First-principles data

| Formula | Space group | Method | Frequency of the highest polar LO mode [cm⁻¹] |
|---|---|---|---|
| Cu₃GeO₄ | Pmn2₁ | PBEsol+U | 742 |
| half-Heusler HfPtSn | - | r²SCAN | 187 |